We ran r2SCAN+rVV10 on the reaction Ru(EtCp)2 → C14H17Ru* + H* (by C-H scission; Ru(EtCp)2 = bis(ethylcyclopentadienyl)ruthenium) at a full inhibitor layer of HCOOH (bound by HCOOH → CHO2* + ½ H2; 7.6 per nm²), less one molecule per cell, on Ru (0001), bare (lateral cell area: 1.57 nm²) (remark: an unconfirmed saddle) and found that its Bader charge of the reacting Ru atom at the transition state is 0.15 e, its Bader charge of the reacting C atom at the transition state is -0.16 e and its Bader charge of the reacting H atom at the transition state is -0.05 e.